## amorphous oxide of Ga and Zn in the atomic ratio 1:5, O atom (bonded to 3 Zn; to 4 Zn without the defect; 2.69 Å from the defect) at an O vacancy (charge +2; the missing O was bonded to 4 Zn; nearest metals Zn at 1.9 Å, Zn at 2.0 Å, Zn at 2.3 Å, Zn at 2.4 Å and Ga at 2.9 Å)
r2SCAN results
remark: such values missed their lab check; a learned potential made the glass
NQCC C_Q for ¹⁷O: 2.89 MHz
η (EFG): 0.24

## hydroxylated anatase TiO2(001), with 4.7 terminal OH per nm², reaction O-H* + (O)2Ti(NMe2)2* → (O)3Ti(NMe2)* + HNMe2 (later ligand exchange; following O-H* + Ti(NMe2)4 → O-Ti(NMe2)3* + HNMe2 and then O-H* + O-Ti(NMe2)3* → (O)2Ti(NMe2)2* + HNMe2; the grafted Ti is bonded to two O of the surface), 1.28 nm² cell
HSE06-D3(BJ)//r2SCAN+rVV10 results
remark: r2SCAN+rVV10 missed its lab check on barriers; a lower path may exist; other bonds change too; the proton has already passed before the step; the starting fragment isn't quite the equation's
reverse reaction barrier relative to the adsorbed product state: 1.43 eV
overall energy barrier including desorption (largest rise from any state to a later one): 1.46 eV

## amorphous In-Ga-Zn oxide (In:Ga:Zn = 1:2:1), O atom (bonded to 1 In and 2 Ga; to 3 Ga without the defect; 3.01 Å from the defect) at an O vacancy holding one H (charge +1; as H on metal; the missing O was bonded to 1 In and 2 Ga; nearest metals Ga at 1.8 Å, Ga at 2.2 Å, In at 3.3 Å, In at 3.4 Å and Ga at 3.5 Å)
HSE06 on r2SCAN geometries results
remark: such values missed their lab check; a learned potential made the glass
NQCC C_Q for ¹⁷O: 3.85 MHz

## Zn_4 on the α-cristobalite SiO2(101) surface, surface F concentration 4.9 nm⁻², lowest form found, unreacted with the surface
rev-vdW-DF2 results
remark: the same calculation in r2SCAN+rVV10 missed its lab check
Eb/n relative to isolated adatoms (positive = attractive): 0.12 eV
detachment energy of one atom to an isolated adatom: 0.40 eV
E_form per atom (vs. bulk metal): 0.87 eV
energy released per atom on forming the adsorbed cluster from free gas-phase atoms (positive if exothermic): 0.23 eV
dissociation energy into adsorbed 2-atom and 2-atom clusters: 0.48 eV

## aqueous oxidation of the Si-Si bond of SiF3-SiH2BH3⁻ (a cluster model of boron-doped silicon) by HO2⁻, 3 further explicit waters, etchant at 1 mol/L, multistep oxidation
PBE0-D3(BJ)/SMD//B3LYP-D4 results
remark: this method missed its lab check; continuum solvation is poor at so high a charge
free energy of the pre-reaction complex with respect to the isolated reactants at 25 °C: 23.6 kJ mol⁻¹
Gibbs free energy change for forming the intermediate adduct from the separated reactants at 25 °C: -11.7 kJ mol⁻¹
G(TS2) − G(separated reactants) for Si–O bond making, Si–Si and O–O bond breaking and H transfer at 25 °C: 14.6 kJ mol⁻¹
relative Gibbs energy of the post-reaction complex (25 °C, separated reactants as zero): -544.7 kJ mol⁻¹

## amorphous oxide of In and Ga in the atomic ratio 2:1, O atom (of a hydroxyl; neighbours In at 2.17 Å (which has 6 O), In at 2.20 Å (6 O), In at 2.27 Å (6 O); H at 0.974 Å; 0.97 Å from the defect) at an O vacancy holding two H (charge +2; as one H on metal and a hydroxyl; the missing O was bonded to 1 In and 2 Ga; nearest metals Ga at 2.0 Å, Ga at 2.1 Å, In at 2.4 Å, In at 3.0 Å and Ga at 3.7 Å)
r2SCAN ΔSCF results
remark: a learned potential made the glass; without the cell's charged background, about 0.2 eV higher per unit of positive charge
O 1s core-level binding energy shift relative to the O average in the defect-free film: 2.26 eV

## isolated Al atom adsorbed at the B-type ledge of Re(0001) (triangular microfacet geometry)
RPBE results
remark: the same calculation in r2SCAN+rVV10 missed its lab check on barriers
Ed on the upper terrace (hop mechanism): 0.217 eV
activation energy for adatom hopping along the foot of the step: 0.321 eV
E_hop for descent over the step (from the upper edge): 0.416 eV
Schwoebel barrier for hopping over the step edge (descent saddle less terrace saddle): 0.317 eV
step-edge exchange barrier for downward transport, referenced to the adatom at the upper edge: 0.896 eV
saddle-point energy for step descent by exchange relative to the terrace-diffusion saddle point: 0.797 eV

## β-Si3N4(0001) surface with 6.0 NH2 and 6.0 NH groups per nm², Si atom (in a molecule with no bond to the surface; bonded to 4 O) of intact adsorbed Si(OEt)4, coverage 0.67 per nm²
r2SCAN on r2SCAN+rVV10 geometries results
ground-state q_Bader(Si): 3.19 e
net Bader charge of the core-ionized silicon atom, core-hole charge included: 3.41 e
Bader electrons gained by the adsorbate upon core-hole creation (overestimates the charge transfer): 0.05